First-principles data

crystal; space group; functional; net magnetic moment μ [μB/atom]
FePd7; I4/mmm, No. 139; PBEsol+SOC; 0.65
MnNiGe; P6_3/mmc, No. 194; DFT-r2SCAN; 1.29